DFT results

Task: estimate the r2SCAN result for ZnCu2SiSSe3 (Cm, no. 8).
Answer: volume 20.3 Å³/atom

Q: What does HSE06 give for the (100) surface of In4AlP2Sb3 (C2) (19.5 Å film)?
A: The ionization energy is 4.53 eV.

Q: What does MS-PBEl give for P substituting for C (site 2 of 2) in Ta4AlC3 (P63/mmc) (16.7% P)?
A: The density of states within about 0.4 eV of the Fermi level is 0.321 states/eV per atom.

Q: What does LDA give for Ga4PBi2Sb (P-42m, no. 111)?
A: The volume is 27.3 Å³/atom.

Task: estimate the PBEsol result for MoW3 (P4/nmm, no. 129).
Answer: volume 15.6 Å³/atom

Q: What does HSE06 give for the V_Sr (q = 0) defect in GaZnIrSr (R3m, no. 160) (supercell of 32 atoms)?
A: The density of states within about 0.4 eV of the Fermi level is 0.394 states/eV per atom.

Task: estimate the PBEsol result for LuCa2SbO6 (R-3, no. 148).
Answer: energy of formation -2.74 eV/atom

Q: What does r2SCAN+rVV10 give for a (1 0 0)-oriented PdCs2Te2 surface (Immm, no. 71) (thickness t = 6.1 Å)?
A: The surface energy is 0.58 J/m2.

Task: estimate the HISS result for the Sb_Te defect in SnCu2MgTe4 (P-42m, no. 111) (1 in every 16 substituted).
Answer: density of states within about 0.4 eV of the Fermi level 0.197 states/eV per atom

Q: What does SCAN+rVV10 give for the (100) surface of HfTiB4 (I-4m2) (9.5 Å film)?
A: The calculated band gap is 0.00 eV.

Task: estimate the PBEsol result for the Pd_Pt defect (next to 10 Pt and 2 Ru) in Pt8Ru (I4/mmm, no. 139) (1 in every 24 substituted).
Answer: density of states within about 0.4 eV of the Fermi level 1.503 states/eV per atom

Task: estimate the LDA result for a (0 1 0)-oriented AlGa2P2Sb surface (Cm, no. 8) (thickness t = 6.0 Å).
Answer: ionization energy 5.31 eV

Q: What does r2SCAN give for the Al_Ga (q = 0) defect in Al5Ga (P-3m1, no. 164) (supercell size: 24 atoms, chemical potential limit: Ga-rich)?
A: The defect formation energy is -0.20 eV.

Task: estimate the MACE-MPA-0 (machine-learned potential) result for a (1 0 0)-oriented FeYB surface (P4/nmm, no. 129) (thickness t = 12.3 Å).
Answer: surface energy 1.57 J/m2

Task: estimate the HSE06 result for the (001) surface of TlPO3 (P21/c) (12.1 Å film).
Answer: mean distance to the nearest neighbour 1.771 Å, distance between the film's outermost nuclei 10.14 Å and shortest distance between two atoms 1.476 Å

Q: What does r2SCAN give for the (110) surface of Ru2PtNiAl4 (P4/mmm) (8.5 Å film)?
A: The mean distance to the nearest neighbour is 2.515 Å, the distance between the film's outermost nuclei is 6.470 Å and the shortest distance between two atoms is 2.412 Å.

Q: What does r2SCAN give for the V_La (q = 0) defect in AlY2LaC (P4/mmm, no. 123) (supercell of 40 atoms)?
A: The mean outward shift of the defect site's first shell of neighbours is 0.057 Å and the largest shift of a host atom is 0.323 Å.

Q: What does HSE06 give for CsCl-type RuV?
A: The density of states within about 0.4 eV of the Fermi level is 1.175 states/eV per atom.

Task: estimate the LDA result for V15ZrC8S8 (P3m1, no. 156).
Answer: density of states within about 0.4 eV of the Fermi level 0.715 states/eV per atom

Q: What does EV93 give for the Au_Pd defect in ZnPdLa4 (P4/mcc, no. 124) (1 in every 4 substituted)?
A: The density of states within about 0.4 eV of the Fermi level is 1.338 states/eV per atom.

Task: estimate the vdW-DF3-opt2 result for the V_Si (q = 0) defect (site 5 of 6) in Si8CGe7 (Cm, no. 8) (32-atom supercell, elemental reference states) (remark: doubtful: it includes the strain energy of another functional's geometry).
Answer: defect formation energy 2.02 eV

Q: What does HSE06 give for Zr4SeS (C2/m, no. 12) (remark: doubtful: it includes the strain energy of another functional's geometry)?
A: The energy of formation is -1.14 eV/atom.

Q: What does LDA give for a (0 1 0)-oriented Mo2NbTa surface (Cmm2, no. 35) (thickness t = 9.2 Å)?
A: The density of states within about 0.2 eV of the Fermi level is 0.878 states/eV per atom.

Q: What does HSE06 give for the Bi_Ca (q = 0) defect in Bi6CaSr (P4/mmm, no. 123) (supercell of 32 atoms) (remark: doubtful)?
A: The density of states within about 0.4 eV of the Fermi level is 0.514 states/eV per atom.

Q: What does r2SCAN+D3(BJ) give for NbHfTe4 (P-3m1, no. 164)?
A: The lattice constant a is 3.825 Å and the lattice constant c is 13.59 Å.

Q: What does r2SCAN give for NiPd2Pt2Fe5 (P4mm, no. 99)?
A: The density of states within about 0.2 eV of the Fermi level is 0.653 states/eV per atom, the spin polarisation near the Fermi level is -59.86 %, the shear modulus (Hill average) is 74.77 GPa, the Young's modulus (Hill average) is 198.8 GPa, the elastic constant C11 is 342.8 GPa and the elastic constant C12 is 82.33 GPa.

Q: What does MVS give for the V_Ta (q = 0) defect (site 2 of 2) in MoTa2ZrS8 (Pmm2, no. 25) (supercell of 24 atoms) (remark: doubtful: the cells may be in different spin or electronic states, so their differences needn't come from the stated change)?
A: The density of states within about 0.4 eV of the Fermi level is 0.426 states/eV per atom, the spin polarisation near the Fermi level is 7.03 %, the net spin moment of the cell is 0.937 μB and the largest spin moment on one atom is 0.556 μB.

Task: estimate the r2SCAN result for the Mg_Ti defect (site 2 of 2) in D024 Pd3Ti (P6_3/mmc, no. 194) (1 in every 12 substituted).
Answer: density of states within about 0.4 eV of the Fermi level 0.243 states/eV per atom

Task: estimate the r2SCAN result for a (0001)-oriented GaZn8Ni6 surface (R-3, no. 148) (thickness t = 9.7 Å).
Answer: surface energy 1.46 J/m2

Q: What does MS0 give for the As_i (q = 0) defect in Te3As4 (C2/m, no. 12) (supercell size: 42 atoms, chemical potential limit: As-rich) (remark: doubtful: it includes the strain energy of another functional's geometry)?
A: The defect formation energy is 1.25 eV.

Task: estimate the HSE06 result for ZnCdBa2O2S2 (P3m1, no. 156).
Answer: calculated band gap 3.20 eV

Q: What does HSE06 give for the (100) surface of InGa2AlO6 (C2/c) (9.3 Å film)?
A: The electron affinity is 4.00 eV.